Calculated properties

Within PBEsol, CsCl-type YZn (ε = +3% along [001], all other strain components zero) is found to have a ρab (phonon-limited, 300 K) of 69.89 uOhm cm, a phonon-limited resistivity along the c axis at room temperature of 53.00 uOhm cm, an electron-phonon mass enhancement parameter λ of 0.716, an electronic mean free path at room temperature of 2.040 nm and a lowest Γ-point phonon frequency excluding acoustic modes (imaginary reported as negative) of 138.2 cm-1. As measured, unstrained YZn (β' (ordered beta-brass type), Pm-3m) has a resistivity of 30 μΩ cm (single crystal, 298 K, approximate value).
hexagonal LaHg2 (space group No. 191) was studied in r²SCAN, where its calculated electronic band gap equals 0.00 eV.
Within PBE, cubic Na4HI3 (space group No. 221) is found to have a θD from the mean sound velocity of 176.5 K.
wurtzite BP (space group No. 186) ((11-20)-plane biaxial strain: -1.2%) was studied in PBEsol, where its lattice parameter a equals 3.153 angstrom, its lattice constant c equals 5.212 angstrom, its volumetric mass density equals 3.069 g/cm^3, its mean nearest-neighbor separation equals 1.934 angstrom, its minimum distance from B to its nearest neighbors equals 1.934 angstrom and its largest B–ligand distance in the first coordination shell equals 1.953 angstrom. When unstrained BP (cubic, F-43m) is measured, the density is 2.97 g/cm³ (theoretical density).